Calculated properties

Formula; System; Method; Remark; Initial-state chemical shift of the O 1s binding energy from its mean in the defect-free film [eV]; O 1s binding energy shift without final-state effects, relative to the same atom in the absence of the defect [eV]
amorphous InGaZnO4 (cooled at 270 K/ps); "O atom (bonded to 2 Ga and 2 Zn; 3.86 Å from the defect) at interstitial H (charge -1; as H on metal; nearest metals Zn at 1.6 Å, Zn at 1.8 Å, In at 2.7 Å, Zn at 3.2 Å and Zn at 3.6 Å)"; r²SCAN; "not checked against measurements; a learned potential made the glass; the structure isn't a minimum in HSE06; usually not the lowest form at this charge; without the cell's charged background, about 0.2 eV higher per unit of positive charge; with the core hole its sign may differ"; -0.02; -0.06